Computed values

Task: estimate the r2SCAN meta-GGA result for tetragonal Ca₅Si₂Bi (I4/mcm).
Answer: average atomic basin volume of calcium from Bader analysis 16.5 Å³, average atomic basin volume of silicon from Bader analysis 39.5 Å³ and average atomic basin volume of bismuth from Bader analysis 59.1 Å³

Task: estimate the r2SCAN meta-GGA result for Mo₂Co₃Si Laves phase.
Answer: reflectivity at 450 nm 60 %, reflectivity at 550 nm 62 %, reflectivity at 633 nm 61 % and reflectivity at 650 nm 60 %

Task: estimate the r2SCAN meta-GGA result for Hf2AsN (P63/mmc).
Answer: D(E_F) 0.14 per eV per atom

Task: estimate the r2SCAN+U+rVV10 result for tetragonal Tl₃MnBr₅ (I4/mcm).
Answer: CBM effective mass 1.30 m₀

Task: estimate the r2SCAN+U+rVV10 result for monoclinic K₄Ti₄OBr₁₂ (C2/m).
Answer: hole effective mass at 13° from the a axis 4.3 m₀, hole mass 13° off the ab-plane normal 6.3 m₀ and hole effective mass along the b axis 16 m₀

Task: estimate the r2SCAN meta-GGA result for skutterudite LaOs₄Sb₁₂.
Answer: imaginary part of the interband dielectric function at 3 eV 23 and imaginary part of the interband dielectric function at 5 eV 13

Task: estimate the r2SCAN shifted to the HSE06 gap result for monoclinic La(CN₂)Br (P2₁/m).
Answer: direct absorption edge (α = 1 μm⁻¹) 4.73 eV, theoretical absorption onset energy minus bandgap 0.19 eV, direct absorption edge (α = 10 μm⁻¹) 4.79 eV, optical absorption coefficient for vertical transitions at a wavelength of 589 nm 0.00 per μm and ideal solar cell efficiency η (thickness L = 0.5 μm, direct absorption) 0.0 %

Q: What does r2SCAN + spin-orbit coupling give for tetragonal In₄GeSb₂Te (I4̄2m)?
A: The electronic band gap at the r2SCAN+SOC level is 0.00 eV.

Q: What does r2SCAN meta-GGA give for Ba3SrIn (Pmma)?
A: The mean atomic volume is 53.2 Å³ per atom.

Task: estimate the r2SCAN+rVV10 shifted to the HSE06 gap result for monoclinic Ga₂TeSeS (Cc).
Answer: RI at 589 nm (vibration direction 4° from a) 2.95, refractive index n_b at 589 nm 3.09 and n(589 nm) nearly ⊥ ab 3.13

Q: What does r2SCAN meta-GGA give for monoclinic CsBa(CO₃)₂ (C2/c)?
A: The maximum ρλ over the transport axes is 181 ×10⁻¹⁶ Ω m² and the transport spin polarisation is -100 %.

Q: What does r2SCAN meta-GGA give for orthorhombic Ca₂PdPtSn₄ (Amm2)?
A: The bare plasma frequency ω_pl is 4.64 eV, the root-mean-square Fermi velocity is 7.81 ×10⁵ m/s, the ρ·λ is 18.7 ×10⁻¹⁶ Ω m², the minimum unscreened plasma frequency is 4.47 eV, the highest plasma frequency ω_p in any direction is 4.90 eV and the resistivity × MFP along the best axis is 15.8 ×10⁻¹⁶ Ω m².

Q: What does r2SCAN meta-GGA give for triclinic V₁₃Mo₂ (P1̄)?
A: The magnetisation μ_0M is 0.072 T and the spin polarization of the density of states at the Fermi level is 1 %.

Task: estimate the r2SCAN+rVV10 result for monoclinic CsTl₂OsCl₈ (P2/m).
Answer: electron DOS mass m_de 4.7 m₀, conduction-band effective DOS at 300 K 2.5e+20 per cm³, gap to the next-higher conduction band in the same spin channel 0.03 eV, effective mass of holes 1.2 m₀, hole DOS mass m_dh 2.6 m₀ and valence-band effective DOS at 300 K 1e+20 per cm³

Task: estimate the r2SCAN shifted to the HSE06 gap result for Sr7CaPd2O12 (R32).
Answer: RI at 589 nm (polarization ⊥ c) 2.17 and refractive index n in the crystallographic c direction at λ = 589 nm 2.22

Q: What does r2SCAN meta-GGA give for Sr3AsBrCl2 (P4/mmm)?
A: The r2SCAN band gap without spin-orbit coupling is 1.81 eV.

Q: What does r2SCAN meta-GGA give for La2Pt6As (C2/m)?
A: The As 4s PDOS per atom integrated over occupied states is 1.5, the As 4s-band center vs. E_F (occupied states) is -12.38 eV, the As 4p PDOS per atom integrated over occupied states is 3.4 and the As 4p-band center vs. E_F (occupied states) is -5.11 eV.

Task: estimate the r2SCAN meta-GGA result for monoclinic Sr₈PtSi₂O₁₄ (C2).
Answer: energy offset between the first and second valence bands 0.11 eV

Q: What does r2SCAN meta-GGA give for Y3Cu2Ge4 (C2/m)?
A: The lightness (L*) is 75, the a* is 0.00, the CIE 1976 b* coordinate is 5 and the C* is 5.

Task: estimate the r2SCAN+U result for triclinic LiNp₄O₁₂ (P1̄).
Answer: total spin magnetization with SOC 0.91 μB per formula unit

Q: What does HSE06 hybrid DFT give for tetragonal Ca₄BiTe₂I (I4/mmm)?
A: The theoretical energy gap is 1.67 eV.

Q: What does r2SCAN+rVV10 give for BiScSe2 (R-3m)?
A: The D(E_F) is 0.15 per eV per atom.

Q: What does r2SCAN meta-GGA give for BaCuScSe3 (P21/m)?
A: The r2SCAN band gap without spin-orbit coupling is 0.59 eV.

Q: What does r2SCAN+rVV10 give for monoclinic CsBa₂Br₅ (P2₁/c)?
A: The E_f is -2.44 eV per atom.